First-principles data

Compound & System & Method & Bader charge of Er (average) [e] & Bader charge of Zr (average) [e] & Bader charge of O (average) [e] \\
\hline
polar orthorhombic (Pca21) ZrO2 with Er on 6.25% of the cation sites and compensating vacancies on 1.56% of the O sites & clamped to the polar phase's (001) plane at 0% biaxial strain, in its own lowest orientation, one quasi-random Zr30Er2O63 cell & r2SCAN+rVV10 & 2.20 & 2.69 & -1.35 \\